C$_{28}$H$_{16}$Cu$_{2}$F$_{8}$N$_{2}$O$_{10}$ (P$\bar{1}$, No. 2); r²SCAN+rVV10; layer net moment 1 μB per formula unit; layer thickness between outermost nuclei 8.35 Å; layer spacing in the crystal 6.77 Å; shortest contact between layers 1.64 Å
pyrope (Al$_{2}$Mg$_{3}$Si$_{3}$O$_{12}$), Li substituting for Mg; HSE06 hybrid DFT (remark: further charges may be stable); transition level above valence band (0/-1) 0.85 eV; transition level below conduction band (0/-1) 6.21 eV
(100)-oriented PrSiP$_{3}$ surface (Pna2$_{1}$, No. 33), top layer 2 P, then Si, from the bulk band edges; HSE06 hybrid DFT (remark: 4f levels left out); ionization energy 4.9 eV
ullmannite (NiSbS), one nickel and one antimony atom with their lattice sites swapped, charge: 0; r2SCAN meta-GGA; energy to exchange two nearby atoms 3.66 eV
ZrRhNaO$_{4}$ (Imma, No. 74), H interstitial defect, at the defect's most favorable μ limit; r²SCAN with HSE06 band edges; formation energy with Fermi level in mid gap 0.79 eV
Ca$_{2}$GeI$_{6}$ (P$\bar{3}$1m, No. 162); r²SCAN+rVV10; theoretical least direct gap with spin-orbit coupling 3.16 eV
(110)-oriented Cr$_{2}$ZnTe$_{4}$ surface (Fd$\bar{3}$m, No. 227), top layer Te, then Cr; r²SCAN+rVV10; work function 5.2 eV
Ga$_{2}$MgSe$_{2}$S$_{2}$ (R$\bar{3}$m, No. 166), Se vacancy; HSE06 hybrid DFT (remark: further charges may be stable); transition level above valence band (+2/0) 0.86 eV; transition level below conduction band (+2/0) 1.52 eV; transition level above valence band (0/-1) 1.98 eV; transition level below conduction band (0/-1) 0.40 eV; transition level above valence band (-1/-2) 1.99 eV; transition level below conduction band (-1/-2) 0.39 eV
Zn$_{7}$MgO$_{8}$ (P3m1, No. 156), Li substituting for Zn, Wyckoff site 1b, x = 1/3, y = 2/3, z = 0.5; r²SCAN with HSE06 band edges (remark: further charges may be stable); transition level above valence band (0/-1) 0.54 eV; transition level below conduction band (0/-1) 2.28 eV
Gd2TiO5 (Pnma), (101) surface, ending in O over Ti, from the bulk band edges; r2SCAN meta-GGA; ionization energy 6.4 eV
Cs2Te2 (Pbam), Cs vacancy; r²SCAN+rVV10 with HSE06 band edges (remark: further charges may be stable); transition level above valence band (0/-1) 0.45 eV; transition level below conduction band (0/-1) 1.38 eV
Ag3P11 (Cm), (20-1) surface, ending in Ag over P, from the bulk band edges; HSE06 hybrid DFT; electron affinity 3.8 eV